Computed values

Crystal; Space group; Case; Theory; Formation energy per atom [eV atom⁻¹]; measured
CuZn5S5Br; Pmc21; -; r2SCAN+rVV10; -0.85; -
NbPt; P4/nmm; -; r²SCAN; -0.46; -
orthorhombic Be2H6Mg; Ibam, no. 72; -; r²SCAN; -0.13; -
monoclinic AgO3P; C2/c, no. 15; -; r²SCAN; -1.70; -
triclinic Ba23LiO30Sr6; P1, no. 1; -; PBE0; -2.55; -
triclinic Ge16O48Ti7W; P1, no. 1; -; HSE; -2.10; -
HgAl2S4; P-42c; -; r2SCAN+rVV10; -0.97; -
orthorhombic Ga3SiZr6; Amm2, no. 38; -; r²SCAN; -0.70; -
monoclinic O2Si; C2, no. 5; -; r2SCAN+rVV10; -3.02; O2Si (phase not stated): formation enthalpy -217.7 kcal/mol, or -3.147 eV/atom (298 K, crystalline)
monoclinic Bi23CmSe30S6; Cm, no. 8; -; r2SCAN+rVV10; -0.42; -
hexagonal MgO; P6_3/mmc, no. 194; -; r²SCAN; -2.91; MgO (Fm-3m): formation enthalpy -597.98 kJ/mol (298 K, fine-crystalline)
AlCrTa2O8; Cmm2; -; PBE0; -2.88; -
monoclinic Ba2In2O6Sr; C2/m, no. 12; -; HSE; -2.19; -
1T-Se2V; -; spin-restricted; r2SCAN+rVV10; -0.80; -
rhombohedral BiO3Y; R3c, no. 161; -; r²SCAN; -2.53; -
tetragonal ordered BeTe0.25Se0.75; I-42m, no. 121; -; r²SCAN; -0.79; -
Fe3Pt13; Amm2; -; r²SCAN; -0.15; -
orthorhombic CaHf2O6Sr; Pmc2_1, no. 26; -; r2SCAN+rVV10; -3.70; -
Sr31Mg16Sb32; Cm; -; r²SCAN; -1.09; -
Ta17Mo18CuC18; P3m1; no spin; r²SCAN; -0.36; -
triclinic O24P12W; P-1, no. 2; -; r²SCAN; -1.90; -
gamma-N5P3; -; -; r2SCAN+rVV10; -0.41; N5P3 (phase not stated): formation enthalpy -71.4 kcal/mol (relative to white phosphorus)
monoclinic Cu4GeS4; P2_1/c, no. 14; -; r²SCAN; -0.33; -
Be5Sb2Te4; I41/amd; -; r²SCAN; -0.32; -